Calculated properties

Q: What does vdW-DF3-opt1 give for ordered TaWS3.5Te0.5 (P3m1)?
A: The near-Fermi-level density of states (DOS, window half-width ≈ 0.4 eV) is 0.363 states/eV per atom.

Task: estimate the SCAN+rVV10 result for ordered Ta0.5Nb0.5S2 (P-3m1) ((0001) biaxial strain, ε = -1%).
Answer: near-Fermi-level density of states (DOS, window half-width ≈ 0.4 eV) 0.637 states/eV per atom